Calculations on SiMe3F adsorbed on α-quartz SiO2(0001) with 9.7 geminal silanols per nm² (coverage 0.70 per nm², intact) with r2SCAN+rVV10 yield a sum of the net atomic Bader charges over the adsorbate of 0.00 e and an adsorption-induced vacuum level shift of -0.47 eV.

With DFT-LDA, we obtain for a (110) superlattice of rutile TiO2 and HfO2 (3 and 1 cation planes in turn, stress-free, space group Pm, the ideal rutile cell's axes a ≤ b) (remark: not checked against measurements; the rutile cell can't hold a distortion that may lower it; its symmetry isn't settled; undoped rutile TiO2 comes out much too soft) a site-averaged Ti polar displacement δ$_a$ of 0.031 angstrom, an average b-axis polar displacement of titanium atoms of 0.031 angstrom and a site-averaged Ti polar displacement δ$_c$ of 0.018 angstrom.